- Cl$_{3}$CrTl (I4/m, tetragonal): GGA-PBE volume per atom 28.0 Å3/atom
- Ba$_{2}$KO$_{10}$Ta$_{3}$ (Amm2, orthorhombic): r2SCAN+rVV10 volume per atom 15.0 Å3/atom
- Cr$_{5}$Na$_{3}$O$_{8}$ (P2/m, monoclinic): r2SCAN+U volume per atom 10.3 Å3/atom
- CsAuSb (Cmcm): HSEsol volume per atom 40.4 Å3/atom
- Ca$_{2}$CrO$_{6}$Ti (P2$_{1}$/c, monoclinic): r²SCAN volume per atom 10.8 Å3/atom
- TcO$_{2}$·2H$_{2}$O (C2/m, monoclinic): r2SCAN+rVV10 volume per atom 7.7 Å3/atom
- S$_{2}$Sn (I-42d, tetragonal), spin-paired calculation: GGA-PBE volume per atom 30.9 Å3/atom
- Tl2PbSnSe4 (C2): r2SCAN+rVV10 volume per atom 29.2 Å3/atom
- Mn$_{3}$NiSe$_{4}$ (Pmn2$_{1}$, orthorhombic): r²SCAN volume per atom 23.8 Å3/atom
- BiCl$_{2}$O$_{2}$Y (P4mm, tetragonal): r2SCAN+rVV10 volume per atom 17.5 Å3/atom
- LaMn$_{2}$O$_{6}$Sr (R32, rhombohedral): r²SCAN volume per atom 11.4 Å3/atom
- TlBiO2 (C2/c): r²SCAN volume per atom 21.9 Å3/atom